Calculations on Ga substituting for In in PtIn2 (Fm-3m) (3.85% Ga) with N12 yield a density of states N(E) averaged over approximately EF ± 0.4 eV of 0.382 states/eV per atom.

Calculations on the (110) surface of CrMn2Ga (P4/mmm) (6.0 Å film) with r2SCAN meta-GGA (remark: doubtful) yield a WF of 4.3 eV.

With DFT (PBEsol), we obtain for Ga2BAs2Sb (Imm2) a V/N of 21 Å^3/atom.

Calculations on the (10-10) surface of TaNbN2 (P-62m) (14.6 Å film) with HSE06 hybrid DFT yield a density of states N(E) averaged over approximately EF ± 0.2 eV of 0.225 states/eV per atom.

Calculations on a Rh-for-Ir substitution in Y2IrSi2 (C2/m) (substitution level 1/6) with HSE06 hybrid DFT (remark: doubtful: it includes the strain energy of another functional's geometry) yield a substitution energy of -0.1 eV.

Calculations on the (001) Pd4Au3In2 surface (C2/m) (film 8.3 angstroms in thickness) with MVS yield a WF of 4.5 eV.

With DFT (PBEsol), we obtain for the (10-10) surface of HfN (hafnium mononitride) (P6_3/mmc) (film 5.4 angstroms in thickness) a surface energy σ of 2.3 J/m².

With HSE06 hybrid DFT, we obtain for SnSi7Ge8 (Amm2) a calculated largest gap near EF of 1.040 eV and a calculated energy separation between the highest filled and lowest empty states of 1.040 eV.